| compound | space group | method | magnetic moment [μB/atom] |
|---|---|---|---|
| AlSi3C3N | P3m1 | r2SCAN meta-GGA | 0.00 |